Calculated properties

- orthorhombic Sc3Zr2In3 (space group Immm): r²SCAN mean Bader basin volume (Sc) 13.8 Å³, mean Bader basin volume (Zr) 22.3 Å³, mean Bader basin volume (In) 31.5 Å³